[r2SCAN+rVV10] a free-standing (001) film of 6 cation layers cut from polar orthorhombic (Pca21) ZrO2, polar axis c, with 1 × (O added as a peroxide) on each face per 27 Å² cell, faces named by its polarization as cut (remark: not checked against measurements; the film left that phase as it relaxed, and what it became depends on the search; rough, as the bare film leaves this phase): surface peroxide formation energy E_f per extra O atom (bare slab reference, O2 reservoir, negative if favorable) = -0.192 eV
[LDA on r2SCAN+rVV10 geometries] a free-standing (001) film of 4 cation layers cut from polar orthorhombic (Pca21) Hf0.5Zr0.5O2, polar axis c, Hf and Zr in alternate planes, with 2 × (O replaced by 2 F) on each face per 26 Å² cell, faces named by its polarization as cut (remark: not checked against measurements; the film left that phase as it relaxed, and what it became depends on the search; rough, as the bare film leaves this phase): reaction energy relative to the bare film per O replaced by 2 F, consuming HF and releasing H2O (negative if favorable) = -2.733 eV
[HSE06 on r2SCAN+rVV10 geometries] slab model of the orthorhombic Pca21 HfO2 (001) surface (free-standing, 6 cation layers), polar axis c, with 1 × (F⁻ added on the positive face and O replaced by F on the negative face) per 26 Å² cell (remark: not checked against measurements; rough, as the bare film leaves this phase): per-pair energy of placing charges on the bare film's surfaces by reaction with HF and elimination of H2O (negative means energetically favourable) = -0.984 eV
[r2SCAN+rVV10] cubic MgO (100) slab model (rock salt, Fm-3m, 8 cation layers, no substrate), 2×2 cell, with 1 NH3 taken up on each face per 35 Å² cell: binding energy per adsorbed NH3 relative to the pristine film (negative for favorable binding) = -0.608 eV